compound  space group  case  theory  remark  net magnetic moment [μB/atom]
BiMnSbTe4  -  isolated sheet, biaxial strain ε∥ = +1.2%  r2SCAN+rVV10  -  0.7
Cr3Si  Fm-3m  (110)-plane biaxial strain: +2%  PBE  doubtful  0.5